Calculations on a lone copper adatom at an A step on Cu(111) whose edge has nickel in every second site with transition-state theory on r2SCAN+rVV10 (remark: this method missed its lab check on barriers; the added element's arrangement is assumed; the prefactor is assumed, and may be tenfold off) yield a Γex per path for step descent at 25 °C of 22000 s⁻¹, a Γex per path for step descent at 100 °C of 880000 s⁻¹, a Γex per path for step descent at 250 °C of 5.8e+07 s⁻¹ and a Γex per path for step descent at 400 °C of 5.9e+08 s⁻¹.

With transition-state theory on r2SCAN+rVV10 with PBEsol's prefactor, we obtain for Rh/Rh(111), single adatom at a B-type step with alternating Rh and Sn edge atoms (remark: this method missed its lab check on barriers; the adatom is metastable, as it's lower once it enters or rearranges the surface; the slab's magnetism may be an artefact; the added element's arrangement is assumed; the prefactor is assumed, and may be tenfold off) a Γex per path for step descent at 25 °C of 6.3e+09 s⁻¹, a Γex per path for step descent at 100 °C of 2e+10 s⁻¹ and a Γex per path for step descent at 250 °C of 7.7e+10 s⁻¹.

Calculations on a lone Ru adatom at a B-type step edge on the Ru(0001) surface with transition-state theory on r2SCAN+rVV10 with PBEsol's prefactor (remark: this method missed its lab check on barriers; the program warned about an electronic state; functionals disagree on its spin; the slab's magnetism may be an artefact; the prefactor is assumed, and may be tenfold off) yield a Γex per path for step descent at 25 °C of 11000 s⁻¹, a Γex per path for step descent at 100 °C of 550000 s⁻¹, a Γex per path for step descent at 250 °C of 4.9e+07 s⁻¹ and a Γex per path for step descent at 400 °C of 5.9e+08 s⁻¹.

With transition-state theory on r2SCAN+rVV10 with RPBE's prefactor, we obtain for a single Au adatom at a type-A step edge (square microfacet) of Co(0001) (remark: this method missed its lab check on barriers; the prefactor is assumed, and may be tenfold off) a Γex per path for step descent at 25 °C of 1.8e+07 s⁻¹, a Γex per path for step descent at 100 °C of 1.6e+08 s⁻¹, a Γex per path for step descent at 250 °C of 1.9e+09 s⁻¹ and a Γex per path for step descent at 400 °C of 7.5e+09 s⁻¹.